Calculated properties

GaBP₂ [P4̄m2]
functional: r²SCAN
bulk modulus: 118 GPa

LiMgTi₂TaC₂O₃ [R3m]
functional: r²SCAN
bulk modulus: 170 GPa

Ni₇GeO₁₂ [C2]
functional: r2SCAN+U
bulk modulus: 152 GPa

Zn₉Ga₄Te₁₁ [Cm]
functional: r²SCAN
bulk modulus: 47 GPa